Compound; Case; Theory; Remark; Result
elementary step *SiClN(C(CH3)(NCH(CH3)2))(CH(CH3)2) → *SiCl + *iPr-amd on the Si termination of CoSi2(111); iPr-amd: N,N'-diisopropylacetamidinate; RPBE//rev-vdW-DF2; -; ETS − EIS, with the adsorbed reactant as initial state 1.45 eV
elementary step CpH* → (Cp)* + H* on the Si termination of NiSi2(111); -; rev-vdW-DF2; this method missed its lab check; "ETS − EIS, with the adsorbed reactant as initial state 1.25 eV; transition-state energy relative to the gas-phase reactant -0.21 eV"
CHNH2(ads) → CHNH(ads) + H(ads) on Si-terminated tetragonal MoSi2(112); -; rev-vdW-DF2; "this method missed its lab check; the surface itself rearranges"; ETS − EIS, with the adsorbed reactant as initial state 0.99 eV
CHCHCHCHCCHC* dissociation to CCHCHCHCCHC* + H* at the (10-11) surface of ruthenium; -; r2SCAN+rVV10//rev-vdW-DF2; the same calculation in rev-vdW-DF2 missed its lab check; ETS − EIS, with the adsorbed reactant as initial state 0.20 eV
dissociation of adsorbed Ta(CH3O)2(NH) to adsorbed Ta(CH3O)2 and NH on N-terminated ε-TaN(10-11); -; rev-vdW-DF2; this method missed its lab check; ETS − EIS, with the adsorbed reactant as initial state 0.98 eV
HCHO* → CH2* + O* on Al/Ir-terminated IrAl(110); -; optB88-vdW//rev-vdW-DF2; the same calculation in rev-vdW-DF2 missed its lab check; "ETS − EIS, with the adsorbed reactant as initial state 0.40 eV; transition-state energy relative to the gas-phase reactant -0.94 eV"
CHCHO* dissociation to CCHO* + H* at the (321) surface of molybdenum; -; optB88-vdW//rev-vdW-DF2; the same calculation in rev-vdW-DF2 missed its lab check; ETS − EIS, with the adsorbed reactant as initial state 0.47 eV
elementary step CH2CHCH2* → CH2CCH2* + H* on the Si-terminated (011) surface of MnP-type RhSi (axes b < a < c); -; rev-vdW-DF2; this method missed its lab check; ETS − EIS, with the adsorbed reactant as initial state 1.26 eV